First-principles data

Task: estimate the r2SCAN with a full core hole result for an O atom (neighbours Ga at 1.83 Å (which has 5 O), In at 2.11 Å (6 O), In at 2.13 Å (5 O)) in amorphous InGaZnO4 of low density (5.53 g/cm³) (defect-free, quenched sample 2, 1 eV broadening, energy scale calibrated to ZnO's measured peak) (remark: not checked against measurements; a learned potential made the glass).
Answer: σ_peak (O K-edge absorption, 1st of 4 peaks) 1.09 Mb, absolute height of the 2nd of 4 peaks in the oxygen K-edge absorption spectrum 0.64 Mb, maximum cross-section of the 3rd of 4 peaks in the O K-edge absorption spectrum 0.76 Mb and O K-edge XAS peak cross-section (peak 4 of 4) 0.37 Mb